orthorhombic C7 Ta6 V1 (space group Immm, no. 71) | r²SCAN+rVV10 | E_form: -0.72 eV atom⁻¹
CuAl2 (space group P-3m1), on the lattice of NiAl2 | GGA-PBEsol | mean nearest-neighbour distance: 2.506 Å | average Cu-site bond length (6 nearest neighbors): 2.506 Å
orthorhombic Si1 Ta1 Ti1 (space group Ima2, no. 46) | GGA-PBEsol | E_form: -0.69 eV atom⁻¹
Nb1 O1 S1, free-standing 2D crystal | PW91 | DOS within ~0.2 eV of E_F: 1.211 states/eV per atom
rhombohedral Mg1 O3 Sn1 (space group R32, no. 155), +2.4% axial strain in the [11-20] direction | PBE+D3(BJ) | calculated smallest direct gap: 2.298 eV
tetragonal BaO2 (space group I4/mmm, no. 139), +3% axial strain in the [110] direction | r²SCAN | calculated energy gap: 2.63 eV
ScTaO4 (space group P-4m2) | HSE | calculated smallest direct gap: 4.292 eV
CsRbV2F10 (space group Pmc21) | PBE+U | largest on-site spin moment: 0.990 μ_B
alpha-Zr | ADP (force field) | lowest ω_opt(Γ) (< 0 if imaginary): 83.67 cm^-1
monoclinic O8 Si1 Sn3 (space group P2/m, no. 10) | rigid-ion Morse (force field) | mean atomic volume: 11.0 Å^3/atom
CuAl5 (space group Pmmn), at 4.5 GPa | r²SCAN | calculated energy gap: 0.00 eV
TaRu (space group P4/mmm) | revPBE+SOC | DOS within ~0.2 eV of E_F: 1.009 states/eV per atom | mean Fermi speed: 4.712 10⁵ m/s